Crystal; Case; Method; Remark; Result
complex formation equilibrium [Al(H2O)6]³⁺ + C3H2O4²⁻ ⇄ [Al(C3H2O4)(H2O)4]⁺ + 2 H2O in aqueous medium; ligand, in any protonation state: malonate; ωB97M-V/SMD//B3LYP-D4 with no outer waters; "this method missed its lab check; the method's mean absolute error on like measurements is 8.1 log units"; "log10 of the binding constant at 25 °C 25.5; standard Gibbs energy of reaction at 25 °C -145.7 kJ/mol"
Mn substituting for Ir at the Σ3 (111)[1-10] symmetric tilt grain boundary in IrAl with the CsCl structure; solute coverage of one atom per 0.62 nm²; DFT-r2SCAN; "not checked against measurements; a lower, rearranged form isn't counted; the fracture surfaces are metastable"; "Rice-Wang change in the work of separation per solute atom (negative if embrittling) (solute at its most stable site on either fracture surface) -1.32 eV; change in the work of separation per area (solute at its most stable site on either fracture surface) -0.34 J/m²; free-surface segregation energy from a substitutional site in bulk IrAl (negative if bound) (solute at its most stable site on either fracture surface) -1.27 eV"